Calculated properties

We ran LDA on a neutral vacant Ga site (VGa) (site 3 of 4) in Ga₄Al₂N₅P [Cm, #8] (36-atom cell, from the pure elements) (remark: doubtful: it includes the strain energy of another functional's geometry) and found that its ΔEf is 4.68 eV.

We ran r2SCAN+D4 on the (112̄0) Cu₂Al₃ surface [P3̄m1, #164] (4.1 Å film) (remark: doubtful) and found that its work function φ is 4.52 eV.

When a neutral As-on-P antisite defect (AsP) in CdSiAsP [I2₁2₁2₁, #24] (32-atom cell, from the pure elements) is calculated with SOGGA (remark: doubtful: it includes the strain energy of another functional's geometry), the ΔEf is 0.16 eV.

When the (1 1 0) ScFeIrRh surface [F4̄3m, #216] (4.4 Å film) is calculated with GGA-PBEsol, the mean density of states in a window of roughly ±0.2 eV centred on EF is 1.021 states/eV per atom, the degree of spin polarisation around EF is -4.26 % and the largest local spin magnetic moment μ_spin is 2.795 μB.

When RaPtBr₃Cl₃ [Cm, #8] is calculated with r²SCAN, the hole eff. mass (directional harmonic avg.) is 1.573 m₀ and the ΔE_mix vs. R3̄m RaPtCl₆ and R3̄m RaPtBr₆ is 8.495 meV per atom.

We ran r²SCAN on a neutral vacant Mn site (VMn) in MnAl₅ [P6̄2m, #189] (36-atom cell) (remark: doubtful) and found that its average displacement of first-nearest-neighbor atoms away from the defect site is 0.035 Å and its largest host-atom relaxation distance is 0.042 Å.

When a neutral Cs vacancy in Cs2BiF6 [P-3m1] (27-atom cell, from the pure elements) is calculated with r²SCAN (remark: doubtful: a missing or small moment may come from starting with too little spin, or none), the ΔEf is 5.02 eV.

We ran HSE06 on the (101̄0) Ag₃AuSe₂ surface [R32, #155] (4.2 Å film) (remark: doubtful: it includes the strain energy of another functional's geometry) and found that its surface energy σ is 0.14 J m⁻².

When F replacing B (F_B) in vanadium diboride (VB₂) [P3̄m1, #164] (1 in 36) is calculated with r²SCAN, the substitutional energy is 2.98 eV.

We ran r²SCAN on MnAgIn₂Se₂S₂ [Fmm2, #42] and found that its mean density of states in a window of roughly ±0.4 eV centred on EF is 0.287 states/eV per atom, its degree of spin polarisation around EF is -39.91 % and its largest local spin magnetic moment μ_spin is 4.174 μB.

When CdHgZnS₃ [P2₁, #4] is calculated with HSE06, the calculated direct band gap is 1.839 eV.

When a 2D slab of WSTe [R3m, #160] (2 layers) is calculated with r2SCAN+D3(BJ), the cleavage energy Ecl is 0.48 J m⁻².